DFT results

According to PBEsol, Mo adatom at a close-packed Au(100) step (remark: the same calculation in r2SCAN+rVV10 missed its lab check on barriers; the adatom is metastable, as it's lower once it enters or rearranges the surface) has a migration barrier along the step bottom, by hopping of 0.605 eV.
At the PBEsol level, an individual Ti adatom at the Hf(0001) B-step with triangular microfacets (remark: the same calculation in r2SCAN+rVV10 missed its lab check on barriers; functionals disagree on its spin) shows a migration barrier along the step bottom, by hopping of 0.023 eV, a barrier for adatom descent by rolling over the step edge, from the upper-edge site of 1.196 eV and an activation energy for step descent via the exchange mechanism, starting at the upper edge of 0.183 eV.